Computed values

compound & system & theory & remark & Bader net charge per nm² of interface, O [e/nm²] \\
\hline
Cu/O/Cu sandwich with fcc (111) leads and an O coverage of 45.2 atoms/nm² & lower layer first, close-packed directions parallel, aligned electrodes & r2SCAN meta-GGA & an idealized interface; a lower structure may exist & -50.8 \\
bcc Mo(110) / 29 O atoms per nm² / hcp Ru(0001) junction & sequence from the lowest layer up, 14:15 near-coincidence of surface cells, strains within 1.4%, 11° rotation between one crystal's close-packed rows and the next's & r2SCAN meta-GGA & an idealized interface; a lower structure may exist & -32.0 \\
D513 Ni2Al3(11-20) / 7.4 O atoms per nm² / D513 Ni2Al3(11-20) junction & stack order bottom → top, close-packed rows ∥ & r2SCAN meta-GGA & an idealized interface; a lower structure may exist & -13.2 \\